## α-Al₂O₃ [#167], bismuth substituting for aluminum
DFT-r2SCAN results
m_loc(Bi), q = -1, PAW-sphere projection: 0.57 μ_B

## amorphous-phase In₂O₃, O atom (bonded to 3 In; 2.97 Å from the defect) at an O vacancy (charge +2; the missing O was bonded to 4 In; nearest metals In at 2.3 Å, In at 2.5 Å, In at 2.5 Å, In at 2.6 Å and In at 3.1 Å)
HSE06 on r2SCAN geometries results
remark: such values missed their lab check; a learned potential made the glass
¹⁷O C_Q: 6.40 MHz